First-principles data

compound	space group	functional	result
Ta2V3N5	P-6m2	DFT (PBEsol)	average DOS within approximately ±0.2 eV of the Fermi level 0.110 states/eV per atom; shear modulus (VRH average) 257.9 GPa; polycrystalline Young's modulus (Hill) 621.6 GPa; elastic modulus C11 648.6 GPa; elastic modulus C12 198.4 GPa; elastic modulus C13 148.1 GPa
CuCo5	P-62m	DFT (PBEsol)	average DOS within approximately ±0.2 eV of the Fermi level 0.734 states/eV per atom; spin polarization near the Fermi level -57.07 %; largest on-site spin moment 1.638 μB